DFT results

At the transition-state theory on r2SCAN+rVV10 level, RuO4 adsorbed on a full inhibitor layer of methanesulfonic acid (bound by MeSO3H + NH2* → CH3SO3* + NH3; 3.4 per nm²) on amorphous Si3N4 with 4.3 NH2 and 4.3 NH per 100 Å² of surface (1.16 nm² cell, gas at 10 Pa) (remark: not checked against measurements; one patch of a glass that a learned potential made; the slab has a lower form; with estimated vibrations) shows a log₁₀ of the equilibrium fractional surface coverage of the undissociated molecule at 250 °C, reactions excluded of -6.1.

At the transition-state theory on rev-vdW-DF2//r2SCAN+rVV10 level, H2 adsorbed on amorphous Al2O3 surface with 7.2 OH groups per nm² after bis(tert-butylimido)bis(dimethylamido)molybdenum reacts with O-H* to form O-Mo(NtBu)2(NMe2)* and release dimethylamine (2.22 nm² cell, gas at 10 Pa) (remark: not checked against measurements; one patch of a glass that a learned potential made; the precursor's own reaction is doubtful; the slab has a lower form) shows a log₁₀ of the equilibrium fractional surface coverage of the undissociated molecule at 250 °C, reactions excluded of -7.9.

According to transition-state theory on optB88-vdW//r2SCAN+rVV10, NH3 adsorbed on a full inhibitor layer of bis(dimethylamino)dimethylsilane (bound by SiMe2(NMe2)2 + H* → SiC4H12N* + C2H7N; 2.1 per nm²) on a-SiO2 (4.1 OH/nm²) (1.45 nm² cell, gas at 10 Pa) (remark: r2SCAN+rVV10 missed its lab check on layers' densities and losses; one patch of a glass that a learned potential made; the slab has a lower form) has a log₁₀ of the equilibrium fractional surface coverage of the undissociated molecule at 250 °C, reactions excluded of -8.2.

According to transition-state theory on optB88-vdW//r2SCAN+rVV10, tetrakis(ethylmethylamido)hafnium adsorbed on a full inhibitor layer of 3-hexyne (bound by hexyne → C6H9* + ½ H2; 3.4 per nm²) on bare W(110) (1.48 nm² cell, gas at 10 Pa) (remark: not checked against measurements; with estimated vibrations) has a log₁₀ of the equilibrium fractional surface coverage of the undissociated molecule at 250 °C, reactions excluded of -7.2.

At the transition-state theory on optB88-vdW//r2SCAN+rVV10 level, dichlorobis(cyclopentadienyl)hafnium adsorbed on a full inhibitor layer of (dimethylamino)trimethylsilane (bound by SiMe3(NMe2) → SiC5H14N* + ½ H2; 1.9 per nm²), less one molecule per cell, on bare Ru(0001) (1.57 nm² cell, gas at 10 Pa) (remark: not checked against measurements; with estimated vibrations) shows a log₁₀ of the equilibrium fractional surface coverage of the undissociated molecule at 250 °C, reactions excluded of -0.3.